Computed values

1. KZnAs (space group P63/mmc), (11-23) surface: r2SCAN+rVV10 surface energy 0.62 J/m2
2. B1 Fe4 Lu1(11-21) surface (space group P6/mmm, No. 191): DFT (r2SCAN) surface energy 2.45 J/m2
3. B2 O6 Sr1 Ti1(10-17) surface (space group R-3, No. 148): DFT (r2SCAN) surface energy 0.81 J/m2
4. Sc7P3 (space group P63mc), (20-21) surface: DFT (r2SCAN) surface energy 1.38 J/m2
5. Li1 Mn3 O6(010) surface (space group Cm, No. 8): DFT (r2SCAN) surface energy 1.82 J/m2
6. Ba1 Mg1 P2 Sr1(150) surface (space group Cmc21, No. 36): r2SCAN+rVV10 surface energy 0.88 J/m2
7. Cd11 Na3(012) surface (space group Immm, No. 71): r2SCAN+rVV10 (remark: perhaps lowered by a distortion) surface energy 0.59 J/m2
8. B1 Ba1 F2 Ga1 O3(11-24) surface (space group P63/m, No. 176): DFT (r2SCAN) surface energy 0.88 J/m2
9. CuAu-ordered InGaSb2 (space group P-4m2), (110) surface: DFT (r2SCAN) surface energy 0.59 J/m2
10. Ni1 Rh1 Sn4(100) surface (space group P4/mmm, No. 123), no spin: DFT (r2SCAN) surface energy 0.81 J/m2
11. Ni2 P3 Zr2(100) surface (space group C2/m, No. 12), no spin: DFT (r2SCAN) surface energy 1.16 J/m2
12. Bi1 Ga1 Sn2(10-11) surface (space group R3m, No. 160): r2SCAN+rVV10 surface energy 0.75 J/m2
13. Br1 Cs2 O2(100) surface (space group C2/m, No. 12): r2SCAN+rVV10 surface energy 0.27 J/m2
14. As1 Ge2 P3 Zn2(40-1) surface (space group C2, No. 5): DFT (r2SCAN) surface energy 0.88 J/m2
15. B4 Mn3 Mo3(113) surface (space group Amm2, No. 38): DFT (r2SCAN) surface energy 2.92 J/m2
16. SrLaMgNbO6 (space group Pc), (10-1) surface: DFT (r2SCAN) surface energy 1.36 J/m2
17. Al2SbAs (space group P-4m2), (112) surface: r2SCAN+rVV10 surface energy 0.81 J/m2
18. C6O3N6 (space group P212121), (100) surface: r2SCAN+rVV10 (remark: perhaps lowered by a distortion) surface energy 0.07 J/m2
19. brannerite-type MgV2O6 (space group C2/m), (001) surface: DFT (r2SCAN) surface energy 0.52 J/m2
20. Ba1 Ca1 Si1(101) surface (space group Pnma, No. 62): r2SCAN+rVV10 surface energy 0.68 J/m2
21. thortveitite-type In2Si2O7(20-1) surface: DFT (r2SCAN) surface energy 1.25 J/m2
22. Ba1 Mg1 O2(02-21) surface (space group P3121, No. 152): DFT (r2SCAN) surface energy 1.10 J/m2
23. Cd5TeS4 (space group I-4), (211) surface: r2SCAN+rVV10 surface energy 0.67 J/m2
24. C3 Sc4(321) surface (space group I-43d, No. 220): DFT (r2SCAN) (remark: may be polar) surface energy 2.01 J/m2